Computed values

Task: estimate the r²SCAN result for In2Al2PAs3 (P3m1) ((10-10) biaxial strain, ε = -1.2%).
Answer: volume per atom 24.5 Å^3/atom

Q: What does PET-OMat-S (machine-learned potential) give for LaZnSi (P-6m2)?
A: The volume per atom is 22.6 Å^3/atom.

Task: estimate the PBEsol result for Fe4Al3Si (P4/mmm).
Answer: elastic stiffness coefficient c13 144.9 GPa, elastic stiffness coefficient c33 313.9 GPa, elastic stiffness coefficient c44 156.1 GPa, maximum site-projected spin moment 0.668 μ_B, Poisson's ratio (Hill) 0.250 and polycrystalline longitudinal sound velocity 7.738 km s⁻¹

Task: estimate the SevenNet-0+D3(BJ) (machine-learned potential) result for Ba4Y3BiO10 (P1).
Answer: minimum optical phonon frequency ω_min at the Γ point (imaginary modes negative) 29.22 cm⁻¹

Task: estimate the HSE06 result for AlGa4P4Sb (R3m).
Answer: calculated E_g 0.60 eV

Task: estimate the PET-OMat-S (machine-learned potential) result for Ta5Cr (C2/m) (-2% axial strain in the [001] direction).
Answer: minimum optical phonon frequency ω_min at the Γ point (imaginary modes negative) 89.63 cm⁻¹

Q: What does HSE06 give for AuLi (I41/amd)?
A: The volume per atom is 15.6 Å^3/atom.

Q: What does WC give for LuInSe2 (R3m) (remark: doubtful: it includes the strain energy of another functional's geometry)?
A: The formation energy per atom is -1.21 eV/atom.

Task: estimate the r2SCAN+SOC result for Ba2Au2Sn (Immm) ((100) biaxial strain, ε = -1.5%).
Answer: volume per atom 29.9 Å^3/atom

Task: estimate the PBEsol result for LiAg2NbSe4 (P-42m).
Answer: volume per atom 28.4 Å^3/atom

Task: estimate the HSE06 result for Cd2Sn3O8 (C2/m).
Answer: bulk modulus B_0 120 GPa

Q: What does PBEsol give for GeNbSi2C3Sn (Cm) (remark: without LO-TO splitting)?
A: The highest phonon wavenumber at q = 0 (without LO–TO splitting) is 762 cm⁻¹.